Computed values

formula, symmetry, case, theory, remark, result
Al4MoTi, "P2/m, No. 10", "(100) slab, 12.2 Å slab", GGA-PBE, -, work function φ 4.14 eV
GeSiSn, "C2/m, No. 12", "(100) slab, 6.2 Å thick hydrogen-passivated film", GGA-PBEsol, -, electron affinity (EA) 3.69 eV
BaMn2Sb2, "I4/mmm, No. 139", "(101) slab, 4.2 Å slab", GGA-PBEsol, not the ground state; doubtful, average DOS within approximately ±0.2 eV of the Fermi level 0.835 states/eV per atom
NbSi4Ti, "Amm2, No. 38", "neutral Ti vacancy defect, 30 atoms per supercell", rev-vdW-DF2, -, average DOS within approximately ±0.4 eV of the Fermi level 0.315 states/eV per atom